Simulation summary

| Compound | Space group | Case | Method | Ionisation energy [eV] |
|---|---|---|---|---|
| HfGeO4(100) surface | #65 | 16.5 Å thick film | GGA-PBE | 7.72 |
| CeTh2O6(001) surface | #71 | 5.8 Å thick film | GGA-PBEsol | 4.16 |